Computed values

Crystal, Symmetry, Theory, Result
triclinic C5H18B9N, "P-1, #2", r²SCAN+rVV10, hole mass (at 13° from [1−1−1]) 4.8 m_e; hole mass (at 19° from [1−11]) 10 m_e
monoclinic K3InSe3, "C2/m, #12", r²SCAN+rVV10, hole mass (along b) 1.9 m_e; hole mass (at 10° from the normal to the bc plane) 2.9 m_e; hole mass (at 10° from c) 7.6 m_e
Ba(N3)Cl, P21/m, r2SCAN, hole mass (at 10° from a) 3.9 m_e; hole mass (along b) 13 m_e; hole mass (at 10° from the normal to the ab plane) 20 m_e
C13H12F3N5, P-1, r²SCAN+rVV10, hole mass (at 18° from [1−1−1]) 0.81 m_e; hole mass (at 20° from the normal to the ac plane) 4.3 m_e
orthorhombic BaSrCdSbP, "Cmc21, #36", r²SCAN+rVV10, hole mass (along a) 0.19 m_e; hole mass (along b) 1.0 m_e; hole mass (along c) 1.5 m_e
TlYCdCl6, P-31c, r²SCAN+rVV10, hole mass (in the ab plane) 1.9 m_e; hole mass (along c) 0.90 m_e
Cs3As2F9, P-3m1, r2SCAN, hole mass (in the ab plane) 0.79 m_e; hole mass (along c) 4.3 m_e
monoclinic AgBr5, "P21/m, #11", r²SCAN+rVV10, hole mass (along b) 0.97 m_e; hole mass (along a) 1.0 m_e; hole mass (normal to the ab plane) 17 m_e
ZnH2SBr2, Cmc21, r²SCAN+rVV10, hole mass (along c) 0.67 m_e; hole mass (along b) 8.6 m_e; hole mass (along a) 11 m_e
monoclinic KCdBe2F8, "C2/m, #12", r2SCAN, hole mass (along b) 1.3 m_e; hole mass (normal to the ab plane) 5.0 m_e; hole mass (along a) 41 m_e
triclinic HgPuH2Cl8, "P-1, #2", r²SCAN+rVV10, hole mass (at 16° from [10−1]) 5.0 m_e; hole mass (at 6° from [1−11]) 9.9 m_e; hole mass (at 20° from [111]) 12 m_e
triclinic C15H18Cl2O3, "P-1, #2", r²SCAN+rVV10, hole mass (at 6° from [1−10]) 4.8 m_e
monoclinic Ba2MnV2O8(OH), "P21/m, #11", r²SCAN+U, hole mass (along b) 1.5 m_e; hole mass (at 15° from the normal to the bc plane) 23 m_e
tetragonal BaLaCuO4, "I4mm, #107", r2SCAN, hole mass (in the ab plane) 0.32 m_e
monoclinic C15H16N2O5, "P21, #4", r²SCAN+rVV10, hole mass (along b) 2.3 m_e; hole mass (along a) 4.7 m_e
monoclinic C10H12CuN4O4, "P21/c, #14", r²SCAN+rVV10, hole mass (along c) 20 m_e
orthorhombic RbCuPu2Se4, "Cmcm, #63", r²SCAN+rVV10, hole mass (along c) 1.1 m_e; hole mass (along a) 1.5 m_e
rhombohedral K3Ho3ZrSe8, "R-3m, #166", r²SCAN+rVV10, hole mass (in the ab plane) 0.46 m_e; hole mass (along c) 6.4 m_e
tetragonal C6H10AuCl, "P41, #76", r²SCAN+rVV10, hole mass (along c) 0.92 m_e
monoclinic In2SnBr2Cl2, "C2/m, #12", r²SCAN+rVV10, hole mass (at 10° from a) 0.52 m_e; hole mass (along b) 0.83 m_e; hole mass (at 10° from the normal to the ab plane) 1.9 m_e
orthorhombic CaMo2O4, "Cmcm, #63", r²SCAN+U, hole mass (along c) 2.5 m_e; hole mass (along a) 6.3 m_e; hole mass (along b) 20 m_e
hexagonal Y4MnOSe6, "P63mc, #186", r2SCAN, hole mass (in the ab plane) 2.2 m_e; hole mass (along c) 2.2 m_e
tetragonal In2ZrCl5F, "I4mm, #107", r²SCAN+rVV10, hole mass (in the ab plane) 1.1 m_e; hole mass (along c) 0.40 m_e
monoclinic ordered TlBr0.4Cl0.6, "C2/m, #12", r²SCAN+rVV10, hole mass (at 13° from c) 0.44 m_e; hole mass (at 13° from the normal to the bc plane) 0.59 m_e; hole mass (along b) 0.60 m_e